## single Rh adatom on the Ta(100) surface
transition-state theory on PBEsol with r²SCAN+rVV10's prefactor results
remark: the same calculation in r2SCAN+rVV10 missed its lab check on barriers
rate per path of hopping in the easiest direction (25 °C): 9.4e-20 s⁻¹
rate per path of hopping in the easiest direction (100 °C): 2e-13 s⁻¹
rate per path of hopping in the easiest direction (250 °C): 3.2e-06 s⁻¹
rate per path of hopping in the easiest direction (400 °C): 0.031 s⁻¹

## single W adatom on a 1-ML pseudomorphic Zn overlayer on Cu(111)
transition-state theory on RPBE with r²SCAN+rVV10's prefactor results
remark: not checked against measurements; the adatom is metastable, as it's lower once it enters or rearranges the surface; functionals disagree on its spin; the added element's arrangement is assumed
rate per path of hopping in the easiest direction (25 °C): 72 s⁻¹
rate per path of hopping in the easiest direction (100 °C): 11000 s⁻¹
rate per path of hopping in the easiest direction (250 °C): 3.4e+06 s⁻¹
rate per path of hopping in the easiest direction (400 °C): 8.1e+07 s⁻¹

## isolated Ru adatom on Ru(0001) with 0.25 ML of Pd substituted into the surface layer
transition-state theory on PBEsol with r²SCAN+rVV10's prefactor results
remark: not checked against measurements; the added element's arrangement is assumed
rate per path of hopping in the easiest direction (25 °C): 2.1e-13 s⁻¹
rate per path of hopping in the easiest direction (100 °C): 2.7e-08 s⁻¹
rate per path of hopping in the easiest direction (250 °C): 0.018 s⁻¹
rate per path of hopping in the easiest direction (400 °C): 31 s⁻¹

## one adsorbed rhodium atom on the (100) surface of Rh
transition-state theory on r²SCAN+rVV10 results
remark: this method missed its lab check on barriers; the program warned about an electronic state
rate per path of hopping in the easiest direction (25 °C): 0.00039 s⁻¹
rate per path of hopping in the easiest direction (100 °C): 0.59 s⁻¹
rate per path of hopping in the easiest direction (250 °C): 2500 s⁻¹
rate per path of hopping in the easiest direction (400 °C): 260000 s⁻¹

## single Mo adatom on the Co(10-10) surface
transition-state theory on RPBE results
remark: the same calculation in r2SCAN+rVV10 missed its lab check on barriers; the saddle is unconfirmed; functionals disagree on its spin
rate per path of hopping in the easiest direction (25 °C): 3.8e+08 s⁻¹
rate per path of hopping in the easiest direction (100 °C): 2.6e+09 s⁻¹
rate per path of hopping in the easiest direction (250 °C): 2.3e+10 s⁻¹
rate per path of hopping in the easiest direction (400 °C): 7.7e+10 s⁻¹

## one Mo atom adsorbed on two Ru monolayers grown pseudomorphically on Ir(111)
transition-state theory on PBEsol with r²SCAN+rVV10's prefactor results
remark: not checked against measurements; the added element's arrangement is assumed
rate per path of hopping in the easiest direction (25 °C): 450 s⁻¹
rate per path of hopping in the easiest direction (100 °C): 42000 s⁻¹
rate per path of hopping in the easiest direction (250 °C): 7.4e+06 s⁻¹
rate per path of hopping in the easiest direction (400 °C): 1.3e+08 s⁻¹

## one adsorbed tungsten atom on the (100) surface of W
transition-state theory on RPBE with r²SCAN+rVV10's prefactor results
remark: the same calculation in r2SCAN+rVV10 missed its lab check on barriers; probably depends on the cell's size
rate per path of hopping in the easiest direction (25 °C): 5.2e-21 s⁻¹
rate per path of hopping in the easiest direction (100 °C): 1.9e-14 s⁻¹
rate per path of hopping in the easiest direction (250 °C): 6e-07 s⁻¹
rate per path of hopping in the easiest direction (400 °C): 0.0086 s⁻¹

## single Cu adatom on Mo(110) with In in a quarter of its top layer
transition-state theory on PBEsol with r²SCAN+rVV10's prefactor results
remark: not checked against measurements; the added element's arrangement is assumed
rate per path of hopping in the easiest direction (25 °C): 0.81 s⁻¹
rate per path of hopping in the easiest direction (100 °C): 280 s⁻¹
rate per path of hopping in the easiest direction (250 °C): 210000 s⁻¹
rate per path of hopping in the easiest direction (400 °C): 8.4e+06 s⁻¹

## single Rh atom adsorbed on clean AlN(10-10)
transition-state theory on r²SCAN+rVV10 results
remark: this method missed its lab check on barriers
rate per path of hopping in the easiest direction (25 °C): 330000 s⁻¹
rate per path of hopping in the easiest direction (100 °C): 7.7e+06 s⁻¹
rate per path of hopping in the easiest direction (250 °C): 2.8e+08 s⁻¹
rate per path of hopping in the easiest direction (400 °C): 2.1e+09 s⁻¹

## single Ru adatom on the Mg(0001) surface
transition-state theory on RPBE with r²SCAN+rVV10's prefactor results
remark: the same calculation in r2SCAN+rVV10 missed its lab check on barriers; the adatom is metastable, as it's lower once it enters or rearranges the surface; functionals disagree on its spin
rate per path of hopping in the easiest direction (25 °C): 1.4e+10 s⁻¹
rate per path of hopping in the easiest direction (100 °C): 4e+10 s⁻¹

## a single Au adatom on bare NiSi(010), in the setting Pnma, whose b is the shortest axis
transition-state theory on rev-vdW-DF2 with r²SCAN+rVV10's prefactor results
remark: the same calculation in r2SCAN+rVV10 missed its lab check on barriers; the thin slab distorts; the surface is metastable, as it has a lower form; only a scale, as the barrier is under 3 kT
rate per path of hopping in the easiest direction (400 °C): 1.3e+11 s⁻¹

## a single Pt adatom on Ti(0001)
transition-state theory on PBEsol results
remark: the same calculation in r2SCAN+rVV10 missed its lab check on barriers; the program warned about an electronic state
rate per path of hopping in the easiest direction (25 °C): 5.6e+07 s⁻¹
rate per path of hopping in the easiest direction (100 °C): 4.7e+08 s⁻¹
rate per path of hopping in the easiest direction (250 °C): 5.4e+09 s⁻¹
rate per path of hopping in the easiest direction (400 °C): 2.1e+10 s⁻¹

## isolated Cu adatom on NH-terminated TiN(111) (1 ML NH on the sites of the next N layer)
transition-state theory on r²SCAN+rVV10 results
remark: this method missed its lab check on barriers; an idealized termination; the prefactor is assumed, and may be tenfold off
rate per path of hopping in the easiest direction (25 °C): 5.3 s⁻¹
rate per path of hopping in the easiest direction (100 °C): 1800 s⁻¹
rate per path of hopping in the easiest direction (250 °C): 1.4e+06 s⁻¹
rate per path of hopping in the easiest direction (400 °C): 6.3e+07 s⁻¹

## single Au atom adsorbed on clean GaN(10-10)
transition-state theory on r²SCAN+rVV10 results
remark: this method missed its lab check on barriers
rate per path of hopping in the easiest direction (25 °C): 29000 s⁻¹
rate per path of hopping in the easiest direction (100 °C): 1.3e+06 s⁻¹
rate per path of hopping in the easiest direction (250 °C): 1e+08 s⁻¹
rate per path of hopping in the easiest direction (400 °C): 1.1e+09 s⁻¹

## isolated P_ad on θ-TaN(0001) (clean, Ta termination)
transition-state theory on rev-vdW-DF2 results
remark: the same calculation in r2SCAN+rVV10 missed its lab check on barriers
rate per path of hopping in the easiest direction (25 °C): 1.8 s⁻¹
rate per path of hopping in the easiest direction (100 °C): 570 s⁻¹
rate per path of hopping in the easiest direction (250 °C): 410000 s⁻¹
rate per path of hopping in the easiest direction (400 °C): 1.6e+07 s⁻¹

## single Cu adatom on bare rutile TiO2(110)
transition-state theory on PBEsol with r²SCAN+rVV10's prefactor results
remark: the same calculation in r2SCAN+rVV10 missed its lab check on barriers; depends on the slab's thickness
rate per path of hopping in the easiest direction (25 °C): 12000 s⁻¹
rate per path of hopping in the easiest direction (100 °C): 570000 s⁻¹
rate per path of hopping in the easiest direction (250 °C): 4.7e+07 s⁻¹
rate per path of hopping in the easiest direction (400 °C): 5.5e+08 s⁻¹